With derived from G0W0 from HSE06, we obtain for Cs$_3$Sn$_2$HO$_3$ (space group P$\bar{3}$m1, trigonal) (start: HSE06) a ΔE$_g$ (G₀W₀ − HSE06) of 1.02 eV. With derived from G0W0 from HSE06, we obtain for NaCl-type BaSe (start: HSE06) a ΔE$_g$ (G₀W₀ − HSE06) of 0.99 eV. With derived from G0W0 from HSE06, we obtain for Rb$_2$OsO$_2$Br$_4$ (space group I4/mmm, tetragonal) a ΔE$_g$ (G₀W₀ − HSE06) of 1.39 eV. With derived from G0W0 from HSE06, we obtain for Rb2Ge2O3 (space group I213) a ΔE$_g$ (G₀W₀ − HSE06) of 1.24 eV. Calculations on Cs$_2$VAsO$_5$ (space group Pma2, orthorhombic) with derived from G0W0 from HSE06 yield a ΔE$_g$ (G₀W₀ − HSE06) of 1.55 eV. With derived from G0W0 from HSE06, we obtain for In$_3$O$_4$F (space group C2/m, monoclinic) (start: HSE06) a ΔE$_g$ (G₀W₀ − HSE06) of 0.66 eV. With derived from G0W0 from HSE06, we obtain for Th2IBrCl6 (space group C2) (start: HSE06) a ΔE$_g$ (G₀W₀ − HSE06) of 1.62 eV. Calculations on CsMgH$_3$ (space group R$\bar{3}$m, rhombohedral) with derived from G0W0 from HSE06 yield a ΔE$_g$ (G₀W₀ − HSE06) of 1.65 eV. With derived from G0W0 from HSE06, we obtain for KOsO$_4$Cl (space group F$\bar{4}$3m, cubic) a ΔE$_g$ (G₀W₀ − HSE06) of 1.92 eV. Calculations on CaO$_2$ (space group Immm, orthorhombic) (start: HSE06) with derived from G0W0 from HSE06 yield a ΔE$_g$ (G₀W₀ − HSE06) of 1.96 eV. With derived from G0W0 from HSE06, we obtain for KRuO4F (space group R3) a ΔE$_g$ (G₀W₀ − HSE06) of 1.88 eV. With derived from G0W0 from HSE06, we obtain for Hg$_3$(AsO$_4$)Br (space group P2$_1$3, cubic) a ΔE$_g$ (G₀W₀ − HSE06) of 0.69 eV. Calculations on La(BrO)(CO$_3$) (space group Amm2, orthorhombic) with derived from G0W0 from HSE06 yield a ΔE$_g$ (G₀W₀ − HSE06) of 1.94 eV. With derived from G0W0 from HSE06, we obtain for Rb$_2$PdH$_2$ (space group I4/mmm, tetragonal) a ΔE$_g$ (G₀W₀ − HSE06) of 0.75 eV. With derived from spin-polarised G0W0 from HSE06, we obtain for SrCrHO2 (space group P4/mmm) a ΔE$_g$ (G₀W₀ − HSE06) of 0.42 eV. With derived from G0W0 from HSE06, we obtain for CsH$_7$ (space group P2$_1$3, cubic) (start: HSE06) a ΔE$_g$ (G₀W₀ − HSE06) of 2.10 eV. With derived from G0W0 from HSE06, we obtain for KNaO (space group Cmcm) a ΔE$_g$ (G₀W₀ − HSE06) of 1.29 eV.